{"compound": "Al3Zr", "space_group": "I4/mmm, tetragonal", "system": "free-standing 1.08 nm thick (001) film, D0₂₃, 7 layers, double-sided Al termination with the cleavage plane 2.14 Å above the next Al/Zr layer, 300 K, conduction along [010]", "method": "PBEsol + non-self-consistent spin-orbit coupling on rescaled r²SCAN geometries", "remark": "not checked against measurements", "ballistic conductance per width [G₀/nm]": 7.97, "ballistic conductance per cross-sectional area [×10¹⁵ S/m²]": 0.575, "ratio to the bulk's ballistic conductance per area": 1.30, "ratio to the bulk's conductivity (at the same constant relaxation time)": 1.15}
{"compound": "bixbyite In2O3", "space_group": "Ia-3, cubic", "system": "Sn_{In}–Mg_{In}, charge +1, spin 1/2, on the In site with 6 O at a mean 2.18 Å and the In site with 6 O at a mean 2.19 Å, about C1 symmetry, nucleus: In with 6 O at 2.13 to 2.27 Å, 4.64 Å from the atom with the most spin", "method": "hybrid DFT (HSE06)", "remark": "the isotropic part lacks core polarization", "isotropic ¹¹⁵In hyperfine coupling a [MHz]": -69.7, "axial ¹¹⁵In hyperfine coupling b (A∥ = a + 2b) [MHz]": 3.38}